Computed values

With r²SCAN+rVV10, we obtain for MgBiSb2 (space group R-3m) a B_0 of 53 GPa. Calculations on trigonal ordered K0.5Na0.5Cu3S2 (space group P-3m1) with r²SCAN+rVV10 yield a B_0 of 26 GPa. Calculations on tetragonal Bi2ZrO4Cl2 (space group I4/mmm) with r2SCAN meta-GGA yield a B_0 of 54 GPa. With r²SCAN+rVV10, we obtain for trigonal MoOs3Al2 (space group P-3m1) a B_0 of 291 GPa.